Calculated properties

[r²SCAN+rVV10] clean Si(001)-2×1, strained by +1.5% in its plane, reaction As (second layer) + Si (top layer) → As (top layer) + Si (second layer) (direct exchange between the top two layers; the two bonded atoms swap places directly, with no adatom or vacancy to help), 2.44 nm² cell (remark: not checked against measurements; a bare dimer is flat rather than buckled in some state; on this stretched face a flat dimer may be lower): reaction energy (negative = exothermic) = -0.92 eV
[transition-state theory on HSE06-D3(BJ)//r²SCAN+rVV10] amorphous Al2O3 with 7.2 OH per nm², MoCl5 adsorbed on a full inhibitor layer of butylphosphonic acid (bound by BuPO3H2 + OH* → PC4H10O3* + H2O; 5.4 per nm²), 1.11 nm² cell, gas at 10 Pa (remark: not checked against measurements; one patch of a glass that a learned potential made; the reference layer relaxed to a lower form; the slab has a lower form; with estimated vibrations): common logarithm of the fraction of sites occupied by the intact molecule at equilibrium at 400 °C, disregarding reactions = -9.0
[RPBE//rev-vdW-DF2] cyclo[CH(O)CHCHCHCH] adsorbed on Rh(111) precovered with 9.9 O per nm², surface cell area 1.01 nm² (remark: the same calculation in rev-vdW-DF2 missed its lab check on clean surfaces; the layer rearranges into a higher form than its reference, and a lower one may exist; the search may have missed a lower arrangement of the layer): formation energy referenced to gas-phase H2O, CH4 and H2 = 9.48 eV, shift in adsorption energy vs. the clean surface (positive if weaker) = 2.37 eV
[a mean-field microkinetic model on rev-vdW-DF2 (worse than guessing on published processes)] thermal atomic layer deposition of CoSi on the Co/Si-terminated (100) surface of CoSi by sequential exposure to Co(acac)3 and Si2H6, doses: 10 Pa for 2 s then 100 Pa for 10 s, with 5 s purges, acac: acetylacetonate (remark: this model missed its lab check; the model has no sink for the precursor's carbon, so any that stays limits growth; no growth of CoSi, with solid SiO2 favoured; that may be false, as this functional puts deposition too far uphill; not yet steady): net Co GPC at 100 °C = 0.00 atoms/nm², net Si GPC at 100 °C = 0.0063 atoms/nm²
[PBEsol ΔSCF on r²SCAN+rVV10 geometries] clean GaAs(110), surface Ga atom (bonded to 3 As; 0.7 Å below the surface's top heavy atom; one of 6 alike) (remark: its calibration, in a metal, may not carry over): Ga 2p3/2 ionization potential (IP, relative to vacuum, aligned to one experimental line) = 1121.93 eV
[r2SCAN meta-GGA] amorphous phase of In-Ga-Zn-O with 1:3:6 cation stoichiometry, O atom (bonded to 1 In, 1 Ga and 1 Zn; 3.64 Å from the defect) at an O vacancy (charge 0; the missing O was bonded to 1 Ga and 2 Zn; nearest metals Zn at 1.6 Å, Ga at 1.6 Å, Zn at 2.2 Å, Zn at 2.6 Å and Ga at 3.3 Å) (remark: not checked against measurements; a learned potential made the glass; with the core hole its sign may differ): O 1s XPS binding energy shift (initial-state approximation) referenced to the mean of all O sites in the defect-free film = -0.43 eV, defect-induced initial-state shift in the O 1s binding energy of the same atom = 0.00 eV
[RPBE ΔSCF on r²SCAN+rVV10 geometries] bare NiAl(110), F atom (bonded to 2 Al of the surface) of reacted CF2 (split into CF (on Al and Ni) and F (on Al)), coverage 1.08 per nm² (remark: its lab check passed, but had no case like this; other products may be lower): F 1s binding energy (referenced to the Fermi level, calibrated to one measured line) = 684.77 eV
[r²SCAN + spin-orbit coupling + Boltzmann transport with a constant mean free path] Ga3Pt2 (space group P-3m1, no. 164), at the r2SCAN equilibrium geometry (remark: the same calculation in r2SCAN missed its lab check): low-field Hall coefficient R0 for H ∥ a at T = 295 K = 5.42 ×10⁻¹⁰ m³/C, ordinary Hall resistivity per unit field ρH/B at 295 K for weak B along c (negative for electron-like conduction) = 3.66 ×10⁻¹⁰ m³/C, direction-averaged ordinary low-field Hall coefficient RH at 295 K (negative for electrons) = 4.83 ×10⁻¹⁰ m³/C
[HISS] oxygen vacancy with incorporated chlorine near the interface of amorphous SiO2 on amorphous InGaZnO4, model 2, at a depth of 3.2 Å in amorphous InGaZnO4 from interface 1 (remark: one site in one model; a nearby site is lower; a lower state of another sort isn't counted; a lower structure may be missing; not checked against measurements): passivation reaction energy referenced to Cl2 molecules, with the Fermi level at mid-gap of amorphous InGaZnO4 (negative = exothermic) = -1.56 eV, defect passivation energy using HCl precursor, 1/2 H2 released, mid-gap Fermi level of amorphous InGaZnO4 (negative = energy released) = -0.54 eV
[DFT (PBEsol)] a 5-atom Ru cluster on bare α-MoO3(010), unreacted with the surface (remark: the same calculation in r2SCAN+rVV10 missed its lab check; may include a change of the surface itself; an atom lies within the surface): energy of the heaped or upright form less the flat-lying form = 0.86 eV
[r²SCAN+rVV10] bare Si(001)-2×1 surface, reaction SiH4(g) → SiH3* + H* (dissociative adsorption) at the two atoms of one dimer (bare Si and bare Si), 2.36 nm² surface cell: Si-Si internuclear distance across the new bond in the optimized product structure = 2.35 angstrom, d(H-Si) of the new bond, product = 1.49 angstrom
[B2GP-PLYP-D3(BJ)//ωB97X-D3(BJ)] gaseous Mo(CO)2(N2), name: dicarbonyl(dinitrogen)molybdenum: vertical ionization potential = 7.96 eV
[r²SCAN+rVV10] BCl3 adsorbed on β-Si3N4(0001) with 6.0 NH2 and 6.0 NH per nm², coverage 0.67 per nm², intact: shortest bond from adsorbate B to surface N = 1.57 angstrom, shortest H···Cl hydrogen-bond distance (surface N-H donor) = 2.52 angstrom, maximum change in B–Cl bond length upon adsorption = 0.125 angstrom
[DFT (PBEsol)] CoSi2, non-close-packed step running along [11-2] on the (111) surface, C1 (fluorite), unreconstructed, vicinal plane: (375), terrace: 9.4 Å wide with a complete Si-Co-Si top layer, step: one layer high, edge: most stable in PBEsol at the centre of the chemical potential window, lowest coordination number: 5 (Si), excess over bulk and terraces: 1 Si per period, site: Si with coordination number 7 within 2.76 Å: z − z_bulk (z along the outward normal of the vicinal surface) = -0.01 angstrom, average relative bond-length change Δd/d_bulk = -0.5 %
[RPBE//r²SCAN+rVV10] AlN(10-10), with one NH2 on each top Al and one H on each top N, reaction N-H* + Sn(NMe2)4 → N-Sn(NMe2)3* + HNMe2 (first ligand exchange), 0.93 nm² cell (remark: not checked against measurements): E_ads before reaction (negative = bound) = 0.66 eV, energy change on going from the separated reactants to the separated products = 0.91 eV, ΔE_rxn from the separated reactants to the separated products, at the most favourable site found = 0.73 eV, E_rxn with the gaseous product still adsorbed, relative to the separated reactants = 2.29 eV, desorption energy of the volatile product = -1.38 eV
[LC-ωPBE-D3(BJ)/SMD//B3LYP-D4] aqueous oxidation of the Si-Si bond of SiH-Si across the dimer of a nine-atom cage cut from Si(100) and capped with H (a cluster model of silicon) by peracetic acid, concerted oxidation with 3 additional explicit waters, etchant concentration 1 mol L⁻¹ (remark: this method missed its lab check): overall free-energy barrier ΔG‡ (25 °C, largest climb from the reactants or any earlier minimum) = 129.5 kJ/mol, log10 of the per-bond transition state theory rate in s⁻¹ at 25 °C in 1 M etchant = -9.9